Calculated properties

## trigonal Cr1 S6 V2 (P-31m)
r2SCAN+SOC results
remark: doubtful: it includes the strain energy of another functional's geometry
excess enthalpy over a mechanical mixture of P-3m1 VS<sub>2</sub> and P-3m1 CrS<sub>2</sub>: -0.535 meV per atom